{"compound": "Li2ZnGeS4", "space_group": "Fmm2", "method": "PBEsol", "remark": "doubtful: it relaxed to a cell whose proportions differ from the given one's by over 8%", "mh* (harmonic average over directions) [mₑ]": 1.298}